Computed values

[DFT (r2SCAN)] Ag3PdF8 in R-3m: width of the hyperbolic region = 0.08 eV, interband ε_2 averaged over 800–2500 nm = 3.0
[DFT (r2SCAN)] Co3Zn10 in Fmm2: density of electronic states at ε_F = 0.31 per eV per atom
[r2SCAN+U shifted to the HSE06 gap] Mn2Cm3Sb3O14 in R-3m: static refractive index n(0) = 2.03, high-frequency dielectric constant = 4.13, refractive index at 589 nm = 2.08, long-wavelength refractive-index anisotropy = 0.008, birefringence value (Δn) at λ = 589 nm = 0.010, E_onset (direct absorption, α = 1/μm) = 3.22 eV
[r2SCAN+rVV10] Cs6K3AlBi4 in P63/mmc: zz component of the Cs electric-field-gradient tensor in its principal axis system = 6.75 ×10²¹ V/m², cesium electric field gradient (EFG) asymmetry parameter = 0.24, absolute value of eQV_zz/h at the cesium nucleus = 0.560 MHz, highest nuclear quadrupole resonance frequency of cesium = 0.119 MHz, zz component of the K electric-field-gradient tensor in its principal axis system = -1.64 ×10²¹ V/m², potassium electric field gradient (EFG) asymmetry parameter = 0.16